Computed values

crystal	symmetry	system	method	remark	result
tetragonal AuCu2Pd5	I4/mmm, #139	substitutional Ni impurity at the Cu site, 1/8 substitution	PET-OMat-S (machine-learned potential)	-	ΔE_sub 0.37 eV
orthorhombic MoNbSi2V	Cmmm, #65	-	LAK	doubtful: it includes the strain energy of another functional's geometry	mixing energy relative to Nb2MoSi2 and V2MoSi2 in the P4/mbm structure 22.22 meV atom⁻¹